{"formula": "RbKCaPbO4", "sg": "P2/m, #10", "xc": "PBEsol", "atomic volume [Å³/atom]": 16.2}
{"formula": "MgGeP2O8", "sg": "C2/m, #12", "xc": "PET-OMAD-S (machine-learned potential)", "remark": "without LO-TO splitting", "highest optical phonon frequency at Γ [cm^-1]": 1213}
{"formula": "Au3Ag2", "sg": "I4/mmm, #139", "xc": "LDA", "remark": "doubtful: it includes the strain energy of another functional's geometry", "E_f [eV atom⁻¹]": -0.03}
{"formula": "Zr2PdPt3Al2", "sg": "P3m1", "xc": "PBEsol", "remark": "without LO-TO splitting", "highest optical phonon frequency at Γ [cm^-1]": 335}
{"formula": "MgTl2SiSe4", "sg": "I-42m", "xc": "r2SCAN0", "computed Eg [eV]": 2.11}
{"formula": "WMoRu", "sg": "P4/nmm", "xc": "SevenNet-l3i5 (machine-learned potential)", "elastic modulus C44 [GPa]": 108.4, "Poisson's ratio (Hill)": 0.377, "polycrystalline P-wave velocity [km s⁻¹]": 5.178, "speed of sound (shear waves, polycrystal) [km s⁻¹]": 2.302, "Debye temperature from elastic constants [K]": 310.6}
{"formula": "CdTiBr6", "sg": "R-3, #148", "xc": "PBEsol", "elastic modulus C13 [GPa]": 17.45, "elastic modulus C33 [GPa]": 53.10, "elastic modulus C44 [GPa]": 15.16, "Poisson's ratio (Hill)": 0.261, "polycrystalline P-wave velocity [km s⁻¹]": 3.016, "speed of sound (shear waves, polycrystal) [km s⁻¹]": 1.716}
{"formula": "ordered Ga0.8Al0.2P0.8As0.2", "sg": "Imm2, #44", "case": "-0.8% biaxial strain in the (010) plane", "xc": "PBEsol", "remark": "doubtful", "ε∞ (isotropic average)": 10.53, "mean long-wavelength refractive index": 3.244}
{"formula": "VSiC2", "sg": "R3m", "xc": "PBEsol", "compression modulus [GPa]": 212}
{"formula": "YGaSe3", "sg": "R3m, #160", "case": "on the lattice of YInSe3", "xc": "SCAN0", "computed Eg [eV]": 1.66}
{"formula": "BeAu2SnS4", "sg": "I-4, #82", "xc": "mBJ", "computed smallest valence-to-conduction band gap at the same k-point [eV]": 0.640}
{"formula": "BiSAt", "sg": "P2_1/m, #11", "case": "+3% uniaxial strain along [100]", "xc": "LDA", "lowest optical-branch frequency at the BZ center (negative for an imaginary mode) [cm^-1]": 34.87}